DFT results

Q: What does PBEsol give for Si: silicon with 2 C and 1 H added, and 2 Si removed, in charge state +1, structure c23e7e?
A: The total energy change from the initial state is -2.23 eV.